Simulation summary

r2SCAN+D3(BJ)-ATM gives L10 CdPd a near-Fermi-level density of states (DOS, window half-width ≈ 0.2 eV) of 0.245 states/eV per atom, a Fermi velocity averaged over the Fermi surface of 11.24 10⁵ m/s, a Drude plasma energy ħω_p averaged over directions of 7.249 eV, an ωp (basal plane) of 6.380 eV, a c-axis Drude plasma frequency of 8.732 eV and a product of resistivity and electron mean free path, averaged over directions of 11.64 10⁻¹⁶ Ω m². rev-vdW-DF2 gives CaAl2Ge2 in P-3m1 (on the lattice of YAl2Ge2) a near-Fermi-level density of states (DOS, window half-width ≈ 0.2 eV) of 0.201 states/eV per atom. WC predicts that orthorhombic Al₅Ti₃ in Cmmm, #65 has a near-Fermi-level density of states (DOS, window half-width ≈ 0.2 eV) of 0.684 states/eV per atom. HISS predicts that rock-salt GaTe in Fm-3m (+6.75% shear strain between [001] and [110]) has a near-Fermi-level density of states (DOS, window half-width ≈ 0.2 eV) of 0.368 states/eV per atom, a Fermi velocity averaged over the Fermi surface of 11.72 10⁵ m/s and a shearing stress of 0.781 GPa.